Computed values

Compound  Space group  Case  Functional  RPBE ΔE$_{ads}$(*N) [eV]
Sr$_{2}$Nb$_{5}$O$_{9}$(001) surface  P4/mmm  -  RPBE  -1.03
Sr$_{2}$Pd$_{3}$(010) surface  Cmce  -  RPBE  1.22
Ti$_{5}$Ga$_{4}$(10-10) surface  P6$_{3}$/mcm  slab: large  RPBE  -2.77
Ru5ZnGe4  P4/mmm  -  RPBE  -0.58